{"compound": "Al substituting for Co at the Σ9 (221)[1-10] symmetric tilt grain boundary in fluorite CoSi2", "system": "0.79 solute atoms per nm²", "method": "r²SCAN + Landauer transport", "remark": "this method missed its lab check on pure metals' clean boundaries; may not be converged", "specific resistance added to the clean boundary's [fΩ m²]": -0.18, "specific resistance [fΩ m²]": 1.80, "mean electron reflection probability [%]": 59.4, "Landauer conductance per area [×10¹⁵ S/m²]": 0.3301}
{"compound": "Ru(0001), with a quarter layer of O in hcp hollows (2×2)", "system": "Si atom (in C4H11NSi; bonded to H and N, and to O and Ru of the surface) of reacted SiH3(NEt2) (split into C4H11NSi (on O and Ru) and 2 × H (on Ru)), coverage 0.99 per nm²", "method": "PBEsol ΔSCF on r²SCAN+rVV10 geometries", "remark": "not checked against measurements; other products may be lower", "core-level Si 2p3/2 binding-energy shift (relative to Si bonded to 3 H and N in gaseous SiH3(NEt2), after adding the adsorbate-free surface's work function) [eV]": -1.03}
{"compound": "bulk BaF2", "space_group": "Fm-3m", "system": "etch reaction BaF2(s) + 2 PMe3(g) → BaF2(PMe3)2(g)", "method": "rev-vdW-DF2//r²SCAN+rVV10", "remark": "only r2SCAN+rVV10 has a lab check's verdict", "overall reaction energy per atom removed [eV]": 2.62}
{"compound": "H interstitial (H_i) near the interface, o-Hf₀.₅Zr₀.₅O₂(100) on a-SiO₂", "system": "6.2 Å into the orthorhombic Hf0.5Zr0.5O2 from interface 2, bonded to 1 O at charge +1, bonded to 1 Hf + 1 Zr at charge -1, Fermi level at the VBM of orthorhombic Hf0.5Zr0.5O2, against H2 molecules", "method": "DFT-r2SCAN", "remark": "one site in one model; its depth differs with its charge; not checked against measurements", "formation energy (charge +1) [eV]": -1.94}